{"formula": "vacancy-ordered double perovskite Cs2HfBr6", "sg": "Fm-3m", "case": "(111) surface, 12.4 Å film", "xc": "DFT-LDA", "ionization potential [eV]": 6.5}
{"formula": "ordered PbS₀.₆Se₀.₄(110) surface", "sg": "C2/m", "case": "8.0-Å-thick slab", "xc": "HSE", "ionization potential [eV]": 5.0}
{"formula": "TlNiGaF6", "sg": "P312", "case": "(11-20) surface, 5.2 Å film", "xc": "HSE", "ionization potential [eV]": 7.7}
{"formula": "ordered MoS₁.₅Te₀.₅", "sg": "P2/m", "case": "2D sheet, 3L", "xc": "N12-SX", "remark": "doubtful", "ionization potential [eV]": 5.8}
{"formula": "CoC4N2H4Cl2", "case": "As substituting for C in a sheet, 1 in 8", "xc": "r²SCAN+rVV10", "remark": "doubtful", "ionization potential [eV]": 5.0}
{"formula": "Sr₂YSbO₆(112̄0) surface", "sg": "R3̄", "case": "11.7-Å-thick slab", "xc": "HISS", "ionization potential [eV]": 7.2}
{"formula": "InSb2S4F", "case": "As substituting for Sb (5-fold site) in a sheet, 1 in 8", "xc": "HISS", "remark": "doubtful", "ionization potential [eV]": 6.7}
{"formula": "CaInO₂Cl(100) surface", "sg": "C2/m", "case": "16.2-Å-thick slab", "xc": "HSE", "ionization potential [eV]": 7.2}